Crystal; Case; Functional; Remark; log10(k/s⁻¹) from the adsorbed state at 250 °C
methyl-functionalized amorphous SiO2 (model of SiOCH) with 2.8 Si-CH3/nm² and 1.4 OH/nm²; "reaction O-[C3H9Si]* + Ni(dmap)2 → O-Ni(dmap)* + [C3H9Si]dmap (Ni(dmap)2 = bis(1-dimethylamino-2-propoxo)nickel) at a full inhibitor layer of (dimethylamino)trimethylsilane (bound by SiMe3(NMe2) + H* → SiC3H9* + C2H7N; 0.7 per nm²), surface cell area 1.45 nm², p = 10 Pa"; transition-state theory on ωB97M-V//r2SCAN+rVV10; "not checked against measurements; an unconfirmed saddle; one patch of a glass that a learned potential made; the slab may have a lower form; with estimated vibrations"; -5.6
a-HfO2 (6.7 OH/nm²); "reaction O-[C3H9Si]* + Hf(NO3)4 → O-Hf(NO3)3* + [C3H9Si]NO3 at a full inhibitor layer of (dimethylamino)trimethylsilane (bound by SiMe3(NMe2) + H* → SiC3H9* + C2H7N; 2.5 per nm²), less one molecule per cell,, surface cell area 1.19 nm², p = 10 Pa"; transition-state theory on optB88-vdW//r2SCAN+rVV10; "not checked against measurements; one patch of a glass that a learned potential made; with estimated vibrations"; -5.4
TiN(100) (clean surface); "reaction Ru(EtCp)(NC4H4) → Ru(EtCp)* + NC4H4* (Ru(EtCp)(NC4H4) = (ethylcyclopentadienyl)(pyrrolyl)ruthenium) at a full inhibitor layer of butanethiol (bound by BuSH → C4H9S* + ½ H2; 5.6 per nm²), surface cell area 1.78 nm², p = 10 Pa"; transition-state theory on optB88-vdW//r2SCAN+rVV10; "not checked against measurements; from a constrained structure, not a true saddle; its electronic state is in doubt; the inhibitors move aside, over an unknown barrier; the reference layer relaxed to a lower form; with estimated vibrations"; -53.7
bare Cu(111); "reaction [C4H9S]* + Hf(MeCp)2Me2 → Me* + [C4H9S]Hf(MeCp)2Me (Hf(MeCp)2Me2 = dimethylbis(methylcyclopentadienyl)hafnium) at a full inhibitor layer of butanethiol (bound by BuSH → C4H9S* + ½ H2; 6.1 per nm²), less one molecule per cell,, 1.48 nm² cell, gas at 10 Pa"; transition-state theory on rev-vdW-DF2//r2SCAN+rVV10; "not checked against measurements; an inhibitor lifts off the surface, over an unknown barrier; from a constrained structure, not a true saddle; with estimated vibrations"; -26.5
clean Ru(0001); "reaction NiCp2 → Ni(C5H5)* + C5H5* (NiCp2 = bis(cyclopentadienyl)nickel) at a full inhibitor layer of (dimethylamino)trimethylsilane (bound by SiMe3(NMe2) → SiC5H14N* + ½ H2; 1.9 per nm²), surface cell area 1.57 nm², p = 10 Pa"; transition-state theory on optB88-vdW//r2SCAN+rVV10; "not checked against measurements; from a constrained structure, not a true saddle; the inhibitors move aside, over an unknown barrier; the top may be a constrained point on the way into the layer; with estimated vibrations"; 4.6
clean W(110); "reaction Hf(NMe2)4 → Hf(NMe2)3* + NMe2* (Hf(NMe2)4 = tetrakis(dimethylamido)hafnium) at a full inhibitor layer of butanethiol (bound by BuSH → C4H9S* + ½ H2; 6.1 per nm²), surface cell area 1.48 nm², p = 10 Pa"; transition-state theory on optB88-vdW//r2SCAN+rVV10; "not checked against measurements; from a constrained structure, not a true saddle; with estimated vibrations"; -77.2